PBE0@PBE predicts that ordered LiCl0.75Br0.25 (C2/m, monoclinic) ((010)-plane biaxial strain: -2.4%) has a calculated minimum direct band gap of 7.934 eV.
revPBE predicts that ordered InSb0.25P0.75 (P-43m, cubic) has a calculated minimum direct band gap of 0.198 eV.